Calculated properties

| Crystal | Space group | Case | Theory | Remark | Result | lab value |
|---|---|---|---|---|---|---|
| Gd12Mg3Al10Si6O48 | R-3 | - | DFT-r2SCAN | - | formation energy -3.42 eV per atom | - |
| BiPd | Pmma, orthorhombic | spin polarisation off | r2SCAN+rVV10 | - | crystal density 11.68 g cm⁻³; energy of cohesion 3.73 eV per atom; N(E$_{F}$) 0.489 per eV per atom | BiPd (sobolevskite, P63/mmc): density 11.88 g/cm³ (X-ray density) |
| D024 TiPd3 | P63/mmc | (20-21) surface | DFT-r2SCAN | - | specific surface energy 1.99 J m-2 | - |
| CuAlF6 | C2/m | - | DFT-HSE06 | - | computed VBM–CBM gap 3.37 eV | - |
| SbSn$_{2}$Te | R$\bar{3}$m, rhombohedral | - | r2SCAN+rVV10 | metallic, and in good metals electrons carry most of the heat | average sound velocity v$_{m}$ 1.74 km/s; maximum speed of sound in any direction 3.71 km/s; minimum sound velocity over all directions 1.21 km/s; acoustic impedance Z (polycrystal) 22.8 MRayl; minimum lattice thermal conductivity at 300 K (Cahill model) 0.37 W/(m·K) | - |
| MgO$_{4}$W(311) surface | P$\bar{4}$3m, cubic | - | DFT-r2SCAN | may be polar | specific surface energy 0.71 J m-2 | - |
| TiGeAs | P4/nmm | - | DFT-r2SCAN | - | elastic shear modulus 84 GPa; Young's modulus 205 GPa | - |
| IrLiSnTi | F$\bar{4}$3m, cubic | - | r2SCAN+rVV10 | - | computed VBM–CBM gap 1.22 eV | - |
| MnH4P2O6 | C2/c | - | r2SCAN+U+rVV10 | - | formation energy -1.67 eV per atom | - |
| ZnV2O4 | Fd-3m | - | DFT-r2SCAN | - | crystal density 5.26 g cm⁻³; energy relative to competing phases -38 meV atom⁻¹; energy of cohesion 5.57 eV per atom | density 5100 kg/m³ |
| Ge$_{31}$OSi$_{16}$Sn$_{15}$Tc | P1, triclinic | - | DFT-r2SCAN | the magnetic order is undecided | net magnetic moment μ 0.05 μB per atom | - |
| Au$_{4}$B$_{2}$Ca$_{3}$F$_{32}$ | P3, trigonal | - | r2SCAN+rVV10 | - | crystal density 4.22 g cm⁻³; energy relative to competing phases 27 meV atom⁻¹; energy of cohesion 3.68 eV per atom | - |
| Cu$_{3}$Ir$_{8}$Li$_{4}$Sb$_{4}$Sc$_{3}$Sn$_{6}$Zr$_{7}$(10$\bar{1}$) surface | Pm, monoclinic | - | DFT-r2SCAN | may be polar | specific surface energy 1.71 J m-2 | - |
| BiO$_{4}$Sc | P$\bar{1}$, triclinic | - | r2SCAN+rVV10 | - | atomic volume 12.7 Å^3/atom | - |
| N$_{2}$V$_{3}$(10$\bar{1}$4) surface | R$\bar{3}$c, rhombohedral | - | DFT-r2SCAN | - | specific surface energy 2.53 J m-2 | - |
| Be$_{15}$In$_{2}$Mg$_{7}$Te$_{24}$ | P1, triclinic | - | HSEsol | - | atomic volume 25.8 Å^3/atom | - |